DFT results

Formula; Space group; Case; Theory; Remark; Result
H loss from adsorbed SiH₄ to give SiH₃* and H* on the Ni/Si termination of NiSi(111) after preadsorption of 6.9 Cl atoms nm⁻²; -; supercell area of 1.16 nm²; RPBE//rev-vdW-DF2; any barrier to entering the layer is left out; transition-state energy referenced to the vapour-phase reactant 0.96 eV
reaction Hf(NH3)Cp2* → HfCp2* + NH3* on Hf/N-terminated HfN(100); -; -; rev-vdW-DF2; this method puts whole depositions too far uphill; ΔE of reaction with adsorbates at infinite separation -0.33 eV
α-cristobalite SiO2(101) with 4.9 single silanols per nm²; -; "reaction O-Si(NCO)3* + NH3 → O-Si(NCO)2(NH2)* + HNCO (co-reactant's ligand exchange; following O-H* + Si(NCO)4 → O-Si(NCO)3* + HNCO; the grafted Si is bonded to one O of the surface), 1.63 nm² cell"; transition-state theory on r2SCAN+rVV10; "this method missed its lab check on barriers; other bonds change too; the reference surface relaxed to a lower form"; "log10 of the rate constant (s⁻¹) for reaction from the adsorbed state at 300 °C 4.7; log10 of the rate constant (s⁻¹) for reaction from the adsorbed state at 400 °C 6.0"
elementary step Ir(hfac)(CO)₂* → Ir(hfac)(CO)* + CO* on B-precovered Ir(211) (2.2 B/nm²); -; 1.82 nm² cell, hfac: hexafluoroacetylacetonate; RPBE//rev-vdW-DF2; -; "activation energy (Ea) relative to the adsorbed reactant state 0.40 eV; transition-state energy referenced to the vapour-phase reactant -1.22 eV"
a-InGaZnO₄ surface at a coverage of 6.9 OH/nm²; -; "band of the bend of OH bonded to Ga (the higher in wavenumber of 2 such; one mode per cell) at the reacting site before the step O-H* + WF6 → O-WF5* + HF, 1.2 nm² surface cell"; r2SCAN+rVV10; "not checked against measurements; one small patch, and a learned potential made the glass"; infrared band strength per cell for out-of-plane polarisation 19 km/mol
SiH₂Cl₂/NbSi₂(101̄2) (Si-terminated, Si precoverage 13.7 nm⁻²); -; supercell area of 1.53 nm²; RPBE//rev-vdW-DF2; "the same calculation in rev-vdW-DF2 missed its lab check on clean surfaces; an adsorbed state may be short-lived; the layer has a lower arrangement that the search missed; it binds differently on the clean surface"; change in adsorbate binding energy from the clean surface (positive = weakened, negative = strengthened) 0.24 eV
F-terminated m-HfO₂(1̄11) (18.3 F nm⁻²); -; "reaction Hf(DME)* + 4 F* → Hf vacancy + HfF4(DME)(g) (DME = 1,2-dimethoxyethane) at a top Hf atom (originally bonded to 6 F; already out on the surface, 6.3 Å from its lattice site), restructured surface, 1.31 nm² supercell"; HSE06-D3(BJ)//r2SCAN+rVV10; "not checked against measurements; includes a rearrangement of the surface; the surface has many rebuilt forms, and lower ones may exist; the surface is metastable, as it has a lower form"; desorption energy (E_des) of the etch product 3.56 eV
Ta₄N₅; I4/m; Zn impurity, chemical potentials bounded by the elemental phases or spontaneous vacancy formation, competing compounds not considered; r²SCAN; not checked against measurements; "Ta-rich equilibrium activation enthalpy of interstitial diffusion, with its most stable site as the zero of energy 5.24 eV; N-rich equilibrium activation enthalpy of interstitial diffusion, with its most stable site as the zero of energy 6.56 eV"
formation of AlI₂* and I* from AlI₃* on the Al/Rh-terminated RhAl(110) slab with CH₂CHCH₂ preadsorbed at a surface density of 3.0 nm⁻²; -; supercell area of 1.01 nm²; optB88-vdW//rev-vdW-DF2; "the same calculation in rev-vdW-DF2 missed its lab check on clean surfaces' barriers; no saddle, and the path may rise further"; "E_max(proposed path) − E(adsorbed reactant) 0.77 eV; Ea,app along the proposed path (gas-phase reactant as reference) -1.58 eV"
the aqueous cleavage of the Si-O bond of Si(OH)2-O in the ring Si(OH)2O(SiH2O)3 (a cluster model of SiO2) by HF with H3PO4; -; 3 further explicit waters, etchant at 1 mol/L, its parts already together, associative path; ωB97M-V/SMD//B3LYP-D4; "this method missed its lab check; in ωB97M-V/SMD it lies below a neighboring minimum, so is no barrier from that side"; ΔG‡ of the second TS (Si–O scission with H transfer, 25 °C) measured from the separated reactants 43.9 kJ/mol
reaction MoH2Cp2* → MoHCp2* + H* on Mo/N-terminated β-Mo2N(001); -; -; harmonic transition-state theory on RPBE//rev-vdW-DF2; "an adsorbate's ring lies on the surface, and has nearly left its metal; it probably has a faster way to split"; "decadic logarithm of the forward rate coefficient in s⁻¹ at 200 °C 8.3; decadic logarithm of the forward rate coefficient in s⁻¹ at 300 °C 9.2; decadic logarithm of the forward rate coefficient in s⁻¹ at 400 °C 9.8; common logarithm of the rate constant of the back reaction in s⁻¹ per site, at 300 °C and unit coverages 10.9"
one Cl atom on freestanding graphene with a di-vacancy; -; -; transition-state theory on HSE06-D3(BJ) on r2SCAN+rVV10 geometries; "not checked against measurements; bonds of the sheet break open; rough, by a factor of ten or more; no tunnelling"; "log10 of the hopping rate in 1/s over the barrier through the sheet, from the landing position at 25 °C -9.8; log10 of the hopping rate in 1/s over the barrier through the sheet, from the landing position at 400 °C 2.4"